Calculated properties

Within r2SCAN+rVV10//rev-vdW-DF2, CH₃OH(ad) → CH₂OH(ad) + H(ad) on Cp/Ru(0001) (Cp precoverage 1.9 × 10¹⁴ cm⁻²) (1.59 nm² surface supercell) (remark: the same calculation in rev-vdW-DF2 missed its lab check on clean surfaces' barriers; any barrier to entering the layer is left out) is found to have a transition-state energy referenced to the vapour-phase reactant of -0.05 eV.
Within RPBE//rev-vdW-DF2, CH₃CH₂OH(ad) → CH₂CH₂OH(ad) + H(ad) on Cp/Ir(111) (Cp precoverage 1.9 × 10¹⁴ cm⁻²) (1.61 nm² surface supercell) (remark: the layer has a lower arrangement that the search missed; any barrier to entering the layer is left out) is found to have a transition-state energy referenced to the vapour-phase reactant of 1.40 eV.
Within r2SCAN+rVV10//rev-vdW-DF2, the reaction SiH3N(CH3)2* → N(CH3)2* + SiH3* on Si-terminated IrSi(011) (axes b < a < c) precovered with 2.5 CH2CHCH2 per nm² (1.57 nm² surface supercell) (remark: the same calculation in rev-vdW-DF2 missed its lab check on clean surfaces' barriers; the layer rearranges into a higher form than its reference, and a lower one may exist; the path may rise further; any barrier to entering the layer is left out; only an estimate, as no saddle converged) is found to have a transition-state energy referenced to the vapour-phase reactant of -0.13 eV.
Within rev-vdW-DF2, the cleavage of SiH₃N(CH₃)₂* into SiH₂N(CH₃)₂* and H* on the (100) face of Co/Si-terminated CoSi predosed with 3.2 Me-amd per square nanometre (1.56 nm² cell, Me-amd: N,N'-dimethylacetamidinate) (remark: this method missed its lab check on clean surfaces' barriers; the layer has a lower arrangement that the search missed; any barrier to entering the layer is left out) is found to have a transition-state energy referenced to the vapour-phase reactant of -0.32 eV.
Within r2SCAN+rVV10//rev-vdW-DF2, the reaction ScCp3* → ScCp2* + (Cp)* on Al/Sc-terminated Al3Sc(111) precovered with 6.9 H per nm² (2.03 nm² surface supercell) (remark: the same calculation in rev-vdW-DF2 missed its lab check on clean surfaces' barriers; the surface itself rearranges; the search may have missed a lower arrangement of the layer; any barrier to entering the layer is left out; only an estimate, as no saddle converged) is found to have a transition-state energy referenced to the vapour-phase reactant of -0.65 eV.
the reaction HCl* → Cl* + H* on Rh(211) precovered with 5.6 Cl per nm² (1.07 nm² cell) was studied in rev-vdW-DF2 (remark: this method missed its lab check on clean surfaces' barriers; any barrier to entering the layer is left out), where its transition-state energy referenced to the vapour-phase reactant equals -0.43 eV.
Within RPBE//rev-vdW-DF2, the reaction HCOOH* → HCOO* + H* on Mo(321) precovered with 3.6 N(CH3)2 per nm² (1.11 nm² cell) (remark: any barrier to entering the layer is left out) is found to have a transition-state energy referenced to the vapour-phase reactant of 0.44 eV.
the reaction MoI₄* → MoI₃* + I* on Si-terminated tetragonal MoSi₂(112) precovered with 6.5 CH₃ per nm² (1.24 nm² surface supercell) was studied in rev-vdW-DF2 (remark: this method missed its lab check on clean surfaces' barriers; the layer has a lower arrangement that the search missed; the barrier may be far too high, as the path may not begin at the reactant's lowest pose; the surface itself rearranges; the layer rearranges into a higher form than its reference, and a lower one may exist; close to its periodic image, so may depend on the cell's size; may include a further rebuilding of the surface; getting through the layer probably has a higher barrier), where its transition-state energy referenced to the vapour-phase reactant equals 0.35 eV.